First-principles data

Crystal; Symmetry; Case; Method; Remark; Result
orthorhombic SrAl2S4; Fddd; Al on the S site, site 32h at 0.0 0.25 0.67; HSE; further charges may be stable; "charge-state transition level (3+/+) referenced to the VBM 1.84 eV; charge-state transition level (3+/+) under the CBM 2.97 eV; charge-state transition level (+/0) referenced to the VBM 2.59 eV; charge-state transition level (+/0) under the CBM 2.22 eV; charge-state transition level (0/-) referenced to the VBM 3.65 eV; charge-state transition level (0/-) under the CBM 1.16 eV"
cubic Hf3N4; I-43d; substitutional Al impurity at the Hf site; DD-RSH-CAM; -; "charge-state transition level (+/-) referenced to the VBM 0.12 eV; charge-state transition level (+/-) under the CBM 1.75 eV"
tetragonal ordered Cd0.2Zn0.8O; I-4m2; native Zn interstitial; HSE; further charges may be stable; "charge-state transition level (2+/+) referenced to the VBM 1.80 eV; charge-state transition level (2+/+) under the CBM 0.09 eV; charge-state transition level (+/0) referenced to the VBM 1.86 eV; charge-state transition level (+/0) under the CBM 0.02 eV"
ZnAl2Te4; I-4; Al vacancy, site 2b at 0 0 0.5; r²SCAN+rVV10 with HSE06 band edges; further charges may be stable; "charge-state transition level (2-/3-) referenced to the VBM 1.62 eV; charge-state transition level (2-/3-) under the CBM 0.82 eV"